DFT results

When the reaction C4H12NSi* + NH3 → C4H14N2Si + H* at a full inhibitor layer of bis(dimethylamino)dimethylsilane (bound by SiMe2(NMe2)2 + H* → SiC4H12N* + C2H7N; 2.1 per nm²) on amorphous SiO2 film surface with an areal OH density of 4.1/nm² (1.45 nm² of surface per supercell) is calculated with r2SCAN+rVV10 (remark: one patch of a glass that a learned potential made; the slab has a lower form), the Bader charge of the reacting O atom at the transition state is -1.60 e, the Bader charge of the reacting Si atom at the transition state is 3.06 e, the Bader charge of the reacting N atom at the transition state is -1.32 e and the Bader charge of the reacting H atom at the transition state is 0.47 e.